Computed values

* Pca2_1 ZrO2 (010) slab in vacuum (6 cation layers), polar axis ∥ c, uncapped, 2×1 cell, Zr-site La doping in the surface cation plane, 2 La and 1 O vacancy per 54 Å²: PBEsol on r2SCAN+rVV10 geometries (remark: not checked against measurements; includes a lasting rearrangement of the host) solution energy (hexagonal La2O3 consumed, monoclinic ZrO2 formed) -0.497 eV per La, dopant-induced shift in the vacuum-level step ΔE_vac (dopant side minus far side) -1.92 eV